Calculated properties

| compound | theory | formation energy [eV atom⁻¹] |
|---|---|---|
| FeB-type YNi | revPBE | -0.4 |